First-principles data

Within WC, the Fe-Ni compound Fe2Ni (space group #164) is found to have a net magnetic moment of 1.94 μB/atom. Mg4MnO5 (space group R-3m) (-0.8% uniaxial strain along [0001]) was studied in PBEsol+U, where its net magnetic moment equals 0.50 μB/atom. V2STe2 (space group #187) (antiferromagnetic order between adjacent (0001) planes) was studied in TPSS, where its net magnetic moment equals 0.24 μB/atom. Within PBE+U, K2MnCo2O4 (potassium manganese cobalt oxide) (space group #9) is found to have a net magnetic moment of 0.00 μB/atom. Within MS2, CoRu2NiSi4 (cobalt ruthenium nickel silicide) (space group #6) is found to have a net magnetic moment of 0.04 μB/atom. Within PBE, magnesium ferrite (space group #141) is found to have a net magnetic moment of 0.00 μB/atom. Experimentally, MgFe2O4 (spinel, Fd-3m) has a saturation moment per atom of 0.157 μB. Within PBEsol, the Co-Pt-Al compound Co2PtAl (space group #47) (+1.6% biaxial strain parallel to (100)) is found to have a net magnetic moment of 0.63 μB/atom. Co2Re2O7 (cobalt rhenium oxide) (space group #166) was studied in PBE+U, where its net magnetic moment equals 0.07 μB/atom.